Formula & Symmetry & Method & Magnetic moment per atom [μ_B/atom] \\
\hline
ScHfAs$_2$ & P4/mmm & r²SCAN & 0.0 \\
Y$_2$SnTe$_4$ & P4/mmm & r2SCAN+rVV10 & 0.0 \\
Ge4Se & Immm & HSE06 & 0.0 \\
TiSn$_3$Ge$_4$O$_{16}$ & P2 & r²SCAN & 0.0 \\
SrMgCd2O4 & Pmn21 & r²SCAN & 0.0 \\
KTlRe$_2$O$_8$ & I$\bar{4}$ & r²SCAN & 0.0 \\
Cr$_{20}$O$_{29}$S & C2 & r2SCAN+U & 0.0 \\
HgSe & P$\bar{3}$m1 & r2SCAN+D4 & 0.0 \\